Calculated properties

T′-lanthanum cuprate, (001) in-plane biaxial strain of -2% by HSE06 → calculated band gap 0.0 eV